HISS gives ordered PbSe₀.₇₅Te₀.₂₅ [R-3m] a theoretical smallest direct gap of 0.984 eV.
HSE06 gives ZrRuFeSn [F-43m] (+2.4% uniaxial strain along [110]) a theoretical smallest direct gap of 1.120 eV.
r2SCAN gives Sr4SnTe5 [I4/mmm] (-0.75% uniaxial strain along [001]) a theoretical smallest direct gap of 1.062 eV.
DD-RSH-CAM predicts that alpha-quartz GeO₂ [P3₁21] (-1.5% biaxial strain in the (0001) plane) has a theoretical smallest direct gap of 7.955 eV. Experiment gives unstrained GeO2 (hexagonal, quartz type, P3121) a band gap of 6.6 eV.